r2SCAN run on Ba₃Cu₃Si₂ [R3̄m, no. 166] finished: electronic DOS in a window of about ±0.4 eV centered on the Fermi energy = 0.376 states/eV per atom
r2SCAN run on Ru₄Si₃V [P4/mmm, no. 123], neutral Vac_Si (site 1 of 3), periodic cell with 32 atoms finished: electronic DOS in a window of about ±0.4 eV centered on the Fermi energy = 0.307 states/eV per atom, total magnetization of the cell = 0.000 μ_B, maximum spin magnetic moment on a single atom = 0.000 μ_B
HSE06 run on Au₄Si₃Sr₂Zn [C222, no. 21], Ge_Si (5-fold site), 1 out of 9 finished: electronic DOS in a window of about ±0.4 eV centered on the Fermi energy = 0.327 states/eV per atom
r²SCAN+SOC run on Nb₄O₅ [P4₂/nmc, no. 137], Mg_Nb, 1 out of 16 finished: electronic DOS in a window of about ±0.4 eV centered on the Fermi energy = 0.291 states/eV per atom
HSE06 run on In₃IrLa₃Sn₂ [P31m, no. 157], neutral V_La, periodic cell with 27 atoms finished: electronic DOS in a window of about ±0.4 eV centered on the Fermi energy = 0.285 states/eV per atom
PBEsol run on CaO₆PtRa₂ [Fm3̄m, no. 225], neutral Oᵢ, periodic cell with 40 atoms finished: electronic DOS in a window of about ±0.4 eV centered on the Fermi energy = 0.606 states/eV per atom
rev-vdW-DF2 run on CNb₂P MAX phase, neutral V_C, periodic cell with 32 atoms finished: electronic DOS in a window of about ±0.4 eV centered on the Fermi energy = 0.328 states/eV per atom
optB88-vdW run on AuNi₅Te₈ [I4̄m2, no. 119], neutral V_Ni (6-fold site), periodic cell with 28 atoms finished: electronic DOS in a window of about ±0.4 eV centered on the Fermi energy = 0.654 states/eV per atom
optB88-vdW run on Al₃PtY₄ [Pmm2, no. 25], Ir_Pt, 1 out of 4 finished: electronic DOS in a window of about ±0.4 eV centered on the Fermi energy = 0.877 states/eV per atom
mBEEF run on AgPd₇ [Fm3̄m, no. 225], neutral V_Ag, periodic cell with 32 atoms finished: electronic DOS in a window of about ±0.4 eV centered on the Fermi energy = 1.320 states/eV per atom
r²SCAN+SOC run on C₅Nb₂Ta₂Ti [R3m, no. 160], Hf_Nb (site 2 of 2), 1 out of 8 finished: electronic DOS in a window of about ±0.4 eV centered on the Fermi energy = 0.309 states/eV per atom
r2SCAN run on Hf5In [P4/mmm] finished: electronic DOS in a window of about ±0.4 eV centered on the Fermi energy = 0.986 states/eV per atom